First-principles data

* P substitutional at the Se site of freestanding single-layer GaSe: r2SCAN+rVV10 most stable charge state for EF at midgap -1 e
* bare Al(111), Si atom (bonded to N and 3 C) of intact adsorbed SiMe3(NMe2), coverage 0.91 per nm²: r2SCAN+rVV10 Si–N bond length 1.83 angstrom, minimum Si–C bond length 1.86 angstrom, maximum Si–C bond length 1.87 angstrom, vertical distance above the highest heavy atom of the adsorbate-free surface 4.0 angstrom
* gaseous ZrOI2, name: diiodooxozirconium: ωB97X-D3(BJ) ZPE correction 0.110 eV
* gas-phase reaction [B(OSiMe3)3]2 → 2 B(OSiMe3)3: ωB97M(2)//PBE0-D3(BJ) (remark: not checked against measurements; the dimer is a loose pair) enthalpy of dissociation at 298 K 27.5 kJ/mol
* monoclinic polymorph of Hf0.5Zr0.5O2 (space group P21/c), lattice-matched to the polar phase's (111) plane under +2% biaxial strain, own minimum-energy orientation, cation disorder from a single Hf16Zr16O64 SQS: r2SCAN+rVV10 (remark: not checked against measurements) energy relative to the polar orthorhombic Pca2_1 film -14.7 meV per formula unit
* one Mg atom on free-standing pristine monolayer 1T-PtSe2: HSE06+rVV10 on r2SCAN+rVV10 geometries (remark: not checked against measurements; may not be converged; a trap on the path costs more to leave) through-plane migration barrier across the sheet from the landing site 1.01 eV
* isolated H⁰–Ir⁰ atom pair, best candidate found for the electronic ground state: scalar-relativistic r2SCAN E_HOMO at R = 0.3 Å -5.72 eV, E_HOMO at R = 0.35 Å -5.55 eV, E_HOMO at R = 0.4 Å -5.35 eV, E_HOMO at R = 0.45 Å -5.17 eV, E_HOMO at R = 0.5 Å -5.01 eV, E_HOMO at R = 0.6 Å -6.50 eV
* non-crystalline In–Ga–Zn oxide with [In]:[Ga]:[Zn] = 1:1:2, Zn atom (bonded to 4 O; 3.26 Å from the defect) at an O vacancy holding one H (charge +1; as H on metal; the missing O was bonded to 1 Ga and 2 Zn; nearest metals Ga at 1.8 Å, Zn at 2.0 Å, Zn at 2.5 Å, Zn at 3.5 Å and Zn at 3.7 Å): LAK on r2SCAN geometries (remark: such values missed their lab check; a learned potential made the glass) ⁶⁷Zn quadrupolar coupling constant C_Q 14.7 MHz
* CoH(PF3)4* fragmentation step giving CoH(PF3)3* + PF3* on a CoSi(100) slab with an Co/Si mixed termination: r2SCAN+rVV10//rev-vdW-DF2 (remark: the same calculation in rev-vdW-DF2 missed its lab check; only an estimate, as no saddle converged; the slab's lower magnetic state isn't used) forward barrier Ea,fwd, referenced to the adsorbed reactant 0.42 eV, apparent activation barrier, referenced to the gas-phase reactant -0.42 eV
* InGaZnO4 (P2/m), interstitial Na, with its cations ordered, in the lowest form on its migration path: HSE06 (remark: a rival form or path lies close; not checked against measurements) relaxation volume of the defect with charge +1, electron chemical potential at the VBM 10.7 Å^3, relaxation volume at charge +1, Fermi level at the bottom of the conduction band 14.4 Å^3
* wurtzite AlN with Mg on 8.33% of the cation sites and Si on 8.33% of the cation sites, stress-free, one quasi-random Al40Mg4Si4N48 cell, single domain: PBEsol (remark: not checked against measurements) stiffness tensor element c11 362 GPa, stiffness tensor element c12 132 GPa, stiffness tensor element c13 105 GPa, stiffness tensor element c33 334 GPa, stiffness tensor element c44 106 GPa
* the gas-phase dissociative ionization e⁻ + HfCl(OEt) → HfCl⁺ + OEt + 2 e⁻: CCSD(T)//ωB97X-D3(BJ) (remark: not checked against measurements; the spin-orbit correction may lower a closed shell slightly too much; a structure keeps a stray imaginary mode) thermochemical threshold at 0 K 12.54 eV
* amorphous In-Ga-Zn oxide (In:Ga:Zn = 3:1:2), In atom (bonded to 4 O and 1 H; to 5 O without the defect; 2.03 Å from the defect) at an O vacancy holding one H (charge +1; as H on metal; the missing O was bonded to 1 In, 1 Ga and 2 Zn; nearest metals Ga at 1.7 Å, In at 2.2 Å, Zn at 2.9 Å, Zn at 3.0 Å and Zn at 3.0 Å): HSE06 on r2SCAN geometries (remark: such values missed their lab check, which had only other elements; a learned potential made the glass; includes a lasting rearrangement of the glass; the sign means little, as η is near 1) ¹¹⁵In nuclear quadrupole coupling constant (C_Q) 294 MHz
* regular bond between two germanium atoms near the Ge(001)/GeO2 interface, 1.1 Å into the Ge from interface 1, total charge 0, reaction: Ge-Ge + HF → Ge-F + H-Ge: RPBE (remark: one path at one site in one model; not checked against measurements) energy of reaction (final minus initial state) 1.45 eV
* gaseous CoF4⁺, septet, cation of: cobalt tetrafluoride: r2SCAN-D4//ωB97X-D3(BJ) (remark: the triplet is spin-contaminated, so the true gap may differ much; a ground state's spin is unsure) electronic energy of the triplet relative to the septet 0.21 eV
* the reaction CH3CH2OH* + O* → CH3CH2O* + OH* on W(110): r2SCAN+rVV10//rev-vdW-DF2 (remark: the same calculation in rev-vdW-DF2 missed its lab check; a lower minimum lies just before the saddle) energy barrier measured from the isolated adsorbed reactants 0.25 eV